First-principles data

LuAlSn (space group P-6m2, no. 187); DFT-LDA (remark: doubtful); Fermi velocity averaged over the Fermi surface: 5.953 10⁵ m/s
L12 Fe3Pt, under biaxial strain of -1.5% in the (111) plane; MACE-MPA-0 (machine-learned potential); wavenumber of the lowest-lying optical phonon at the Brillouin zone centre (negative if imaginary): 131.1 cm^-1
SiGe4C (space group P3m1, no. 156), under uniaxial strain of +2.25% in the [1-100] direction, other dimensions fixed; r²SCAN; average nearest-neighbour interatomic distance: 2.216 Å; minimum distance from C to its nearest neighbors: 1.990 Å; d_max from C to its first coordination shell: 2.311 Å
Hf3TaN3 (space group R3m, no. 160); optB88-vdW (remark: doubtful: it includes the strain energy of another functional's geometry); E_form: -1.59 eV per atom
La3ZnAl3Si2 (space group P-62m, no. 189); PET-OMat-S (machine-learned potential); E_form: -0.54 eV per atom
MgCdSn2P4 (space group I-4, no. 82); HISS; directionally averaged hole effective mass (harmonic mean): 0.320 m_0; modulus of rigidity (Hill average): 34.21 GPa; aggregate Young's modulus Y (VRH): 88.23 GPa; highest Gamma-point phonon wavenumber of the calculated cell: 375.0 cm^-1; formation energy referenced to the I-42d phases of CdSnP2 and MgSnP2: -1.004 meV/atom; Poisson's ratio (Hill): 0.289
InAl2P3 (space group I-4m2, no. 119); GFN1-xTB (tight binding); cell volume per atom: 23.1 Å³ per atom
MgZn2Te3 (space group P3m1, no. 156); GGA-PBEsol; cell volume per atom: 29.6 Å³ per atom
Sb2S2Se (space group R-3m, no. 166); DFT-LDA; wavenumber of the lowest-lying optical phonon at the Brillouin zone centre (negative if imaginary): 59.83 cm^-1
BeCu2SiSe4 (space group I-42m); PET-OMAD-S (machine-learned potential); cell volume per atom: 19.3 Å³ per atom
NbWC (space group P4/nmm, no. 129); r²SCAN; cell volume per atom: 13.1 Å³ per atom
ScNi2P2 (space group P-3m1, no. 164); M06-SX; density of states within about 0.2 eV of the Fermi energy: 0.391 states/eV per atom
Ba2H2BrCl3 (space group Pm, no. 6); GGA-PBEsol; static dielectric constant ε0: 8.7
InGa2BPN3 (space group Cm, no. 8); HISS; calculated E_gap: 1.30 eV
InGaSe2 (space group P3m1); HSE06+D3; wavenumber of the lowest-lying optical phonon at the Brillouin zone centre (negative if imaginary): 12.59 cm^-1
TaSiGe (space group P3212); HSE; cell volume per atom: 15.2 Å³ per atom
HfSn2Se6 (space group C2/m, no. 12), at the lattice parameters of TiSn2Se6; r2SCAN+rVV10 (remark: without LO-TO splitting); highest Γ-point phonon frequency: 249 cm^-1
Hf2RuAu (space group Fm-3m, no. 225); SevenNet-l3i5 (machine-learned potential) (remark: without LO-TO splitting); highest Γ-point phonon frequency: 105 cm^-1
BeZnGeTe4 (space group I-4); GGA-PBEsol (remark: without LO-TO splitting); highest Γ-point phonon frequency: 458 cm^-1
ordered Ge0.25Si0.75 (space group Cmcm, no. 63); GLLB-SC; calculated E_gap: 0.83 eV
BeS (beryllium sulfide) (space group P-3m1, no. 164), under biaxial strain of -1% in the (0001) plane; HSE06+BSE; binding energy Eb of the lowest-energy direct exciton: 0.611 eV; E_opt (first bright exciton): 5.471 eV; BSE refractive index at 589 nm: 2.334
Mg2GeO4 (magnesium orthogermanate) (space group Cmc21, no. 36), at a pressure of 5 GPa; GGA-PBEsol; static dielectric constant ε0: 17.3
TiNb5 (space group Cmmm), at 5 GPa; HSE03; cell volume per atom: 17.2 Å³ per atom
Gd2Ni2GeSi (space group P-6m2); GGA-PBEsol; bulk elastic modulus: 85 GPa